Computed values

formula & system & functional & remark & result \\
\hline
pristine Pt(111) & ordered monolayer of the carboxylic acid C13H10O2 (R-COOH → RCOO* + ½ H2, R = biphenyl-4-yl), 4.28 molecules per nm², 2 per cell & BEEF-vdW on rev-vdW-DF2 geometries & not checked against measurements & reaction energy per molecule relative to the uncoated surface and gas-phase molecules (negative = favorable) -0.38 eV; substrate work function before coating 5.92 eV \\
adsorbate-free AlN(10-10) & ordered monolayer of the alcohol C4H10O (R-OH → RO* + H*, R = butyl, H* on a surface anion), 3.24 molecules per nm², 1 per cell & r²SCAN+rVV10 on rev-vdW-DF2 geometries & not checked against measurements & reaction energy per molecule relative to the uncoated surface and gas-phase molecules (negative = favorable) -3.81 eV \\
bare hexagonal La2O3(0001) & ordered monolayer of the phosphonic acid C18H39O3P (R-PO(OH)2 → RPO3H* + H*, R = octadecyl, H* on a surface anion), 2.99 molecules per nm², 2 per cell & BEEF-vdW on rev-vdW-DF2 geometries & not checked against measurements; protons moved, so the layer isn't quite the equation's product; includes a rearrangement of the surface & reaction energy per molecule relative to the uncoated surface and gas-phase molecules (negative = favorable) -4.23 eV \\
pristine Cu(100) & ordered monolayer of the sulfonic acid C6H6O3S (R-SO3H → RSO3* + ½ H2, R = phenyl), 3.94 molecules per nm², 2 per cell & BEEF-vdW on rev-vdW-DF2 geometries & not checked against measurements & reaction energy per molecule relative to the uncoated surface and gas-phase molecules (negative = favorable) -1.33 eV; substrate work function before coating 4.74 eV \\
pristine Ni(111) & ordered monolayer of the carboxylic acid C13H26O2 (R-COOH → RCOO* + ½ H2, R = dodecyl), 4.81 molecules per nm², 1 per cell & r²SCAN+rVV10 on rev-vdW-DF2 geometries & not checked against measurements & reaction energy per molecule relative to the uncoated surface and gas-phase molecules (negative = favorable) -2.13 eV; substrate work function before coating 5.02 eV \\
pristine Ta(110) & ordered monolayer of the sulfonic acid C6H6O3S (R-SO3H → RSO3* + ½ H2, R = phenyl), 4.35 molecules per nm², 2 per cell & optB88-vdW on rev-vdW-DF2 geometries & not checked against measurements & reaction energy per molecule relative to the uncoated surface and gas-phase molecules (negative = favorable) -3.14 eV \\
bare W(110) & ordered monolayer of the sulfonic acid C18H38O3S (R-SO3H → RSO3* + ½ H2, R = octadecyl), 4.04 molecules per nm², 2 per cell & optB88-vdW on rev-vdW-DF2 geometries & not checked against measurements & reaction energy per molecule relative to the uncoated surface and gas-phase molecules (negative = favorable) -4.53 eV \\
clean wurtzite ZnO(10-10) & ordered monolayer of the thiol C6HF5S (R-SH → RS* + H*, R = pentafluorophenyl, H* on a surface anion), 2.39 molecules per nm², 2 per cell & BEEF-vdW on rev-vdW-DF2 geometries & not checked against measurements & reaction energy per molecule relative to the uncoated surface and gas-phase molecules (negative = favorable) -2.09 eV \\